Calculated properties

According to LDA, trigonal Mg2Hg2Se3Te (P3m1) (remark: doubtful: it includes the strain energy of another functional's geometry) has a formation energy of -0.61 eV per atom. At the PET-MAD-S 1.6 (machine-learned potential) level, tetragonal InGaSeTe (P4_2/mcm) shows a formation energy of -0.47 eV per atom. According to r2SCAN, trigonal Ga4N3P (P3m1) has a formation energy of -0.43 eV per atom. At the PBEsol level, monoclinic Sc2InAlO6 (Cm) shows a formation energy of -2.90 eV per atom.